We ran r2SCAN+rVV10 on a shorted capacitor of wurtzite Al0.86B0.14N (0001) between N-ended MoN(0001) electrodes (8 cation planes thick, ordered alloy with zigzag chains of the rarer cation, NiAs-type MoN strained to fit the film, abrupt single-domain model, at the interface that the polarization points away from) (remark: not checked against measurements; the electrode is strained by up to 6.4%; an electrode reconstructed) and found that its areal density of contacts from the film's N to the electrode's N is 9.0 per nm², its shortest length of contacts from the film's N to the electrode's N is 1.41 Å, its mean length of contacts from the film's N to the electrode's N is 1.43 Å, its areal density of contacts from the film's Al to the electrode's N is 5.4 per nm², its shortest length of contacts from the film's Al to the electrode's N is 1.94 Å and its mean length of contacts from the film's Al to the electrode's N is 1.97 Å.